Al₂GeS (I4̄2d, tetragonal), at a pressure of 2 GPa | mBJ | effective mass of electrons 0.36 m₀